Calculated properties

Calculations on the (100) surface of Fe5Ga (space group C2/m) (10.4 Å film) with r2SCAN meta-GGA yield a work function of 3.9 eV.

Calculations on the (100) face of orthorhombic CdZnSe₂ (space group Pmn2₁) (4.1-Å-thick slab) with optPBE-vdW yield a surface energy γ of 0.3 J/m2.